Simulation summary

[RPBE] MgTiO3 (space group C2/m), P substituting for O (3-fold site), 1 in 18 (remark: doubtful: it includes the strain energy of another functional's geometry): substitution energy = 6.8 eV